Computed values

Q: What does BLYP give for Mg3AlGaS6 (space group R3m) (remark: doubtful: the gap is so narrow that the bands may be inverted)?
A: The electron effective mass m* is 0.35 mₑ.

Task: estimate the HSE result for LaAg3Au (space group Imm2).
Answer: computed E_g 0.00 eV

Q: What does SevenNet-l3i5 (machine-learned potential) give for CoBiS (space group Pmn21) ((010) in-plane biaxial strain of +2.25%)?
A: The energy relative to the unstrained structure is 6.748 meV/atom and the half-trace of the in-plane stress tensor (compression negative) is 2.606 GPa.

Task: estimate the PET-MAD-S 1.6 (machine-learned potential) result for RhCuAl4 (space group R-3m).
Answer: stiffness matrix element C44 48.69 GPa, ν (Hill average) 0.321, isotropic aggregate V_P 5.917 km/s, transverse acoustic velocity v_T in polycrystalline form 3.040 km/s and θ_D from the mean sound velocity 399.4 K

Q: What does r2SCAN-L give for V6WPt (space group I4/mmm)?
A: The density of states within about 0.2 eV of the Fermi energy is 0.718 states/eV per atom.

Q: What does SG4 give for rock-salt SrO (space group Fm-3m) (-0.5% uniaxial strain along [110])?
A: The computed minimum direct band gap is 3.224 eV.
When unstrained SrO (NaCl type, Fm-3m) is measured, the smallest direct gap is 5.79 eV (single crystal, 2 K, direct gap at X point).

Q: What does r2SCAN+D3(BJ) give for Li2B (space group R-3m)?
A: The ρ_0 × λ (∥ c) is 29.45 10⁻¹⁶ Ω m².

Task: estimate the GGA-PBEsol result for InGaB2N3Sb (space group Cm).
Answer: cell volume per atom 15.9 Å^3/atom